First-principles data

NaAgBrI in R3m; PBE; ΔHf: -0.91 eV atom⁻¹
SnCu₂Ni₃O₈ in P6₃mc, hexagonal; r2SCAN; largest local spin magnetic moment μ_spin: 1.290 Bohr magnetons
MoCr₂O₉ in P4/mmm, tetragonal; PBE; ΔHf: -1.49 eV atom⁻¹
CdCaAsI in Pmm2, orthorhombic; MACE-MPA-0 (machine-learned potential); Hill shear modulus: 4.67 GPa; modulus of elasticity (Hill average): 13.16 GPa; Hill-averaged Poisson ratio: 0.408; vL (polycrystal): 2.801 km/s; transverse acoustic velocity vT in polycrystalline form: 1.105 km/s; Debye temperature from elastic constants: 110.5 K